First-principles data

formula & symmetry & case & method & remark & result \\
\hline
GeSb4Se8Sn & - & silicon at the antimony position (Si_Sb) (site 3 of 4) in a sheet, 25% Si-doped & DFT-LDA & doubtful & WF 5.18 eV \\
AlNi & P4/mmm, tetragonal & - & DFT (PBEsol) & doubtful: the cell and its end members may not have kept one structure & mixing energy relative to Al and Ni in the Fm-3m structure -655.5 meV/atom \\
AlO3Y & Imma, orthorhombic & - & PBE0@PBE & - & calculated band-gap energy 6.98 eV \\
B2NP & R3m, rhombohedral & (11-20)-oriented surface, 8.7 Å slab & HSE06@PBE & - & valence band maximum below the vacuum level 5.22 eV \\
CdO2Zn & P-4m2, tetragonal & - & DFT (PBE) & - & bulk elastic modulus 109 GPa \\
CdF6H2Mg3 & C2/m, monoclinic & - & DFT (PBEsol) & doubtful & harmonic average of the effective mass of holes over crystal directions 1.918 m0 \\
MgO3Sn & R32, rhombohedral & - & DFT (PBE) & - & average volume per atom 11.7 A^3/atom \\
Ge2Hf3 & P4/mbm, tetragonal & (1 0 0)-oriented surface, 7.1 Å slab & DFT (PBEsol) & - & density of states within about 0.2 eV of the Fermi energy 1.111 states/eV per atom \\
HfS4Zr & C2/m, monoclinic & isolated sheet, 1 monolayer & rev-vdW-DF2 & - & CBM depth below vacuum 5.47 eV \\
ClLi4N & R-3m, rhombohedral & (11-20)-oriented surface, 3.6 Å slab & DFT-LDA & doubtful: it includes the strain energy of another functional's geometry & E_surf 0.51 J/m2 \\
CaCdI4 & P2/m, monoclinic & isolated sheet, 2 ML & PBE+D3(BJ) & - & calculated band-gap energy 2.39 eV \\
O2Si & - & (100)-cut slab, slab thickness of about 10 Å & HSE06@PBE & - & calculated band-gap energy 6.57 eV \\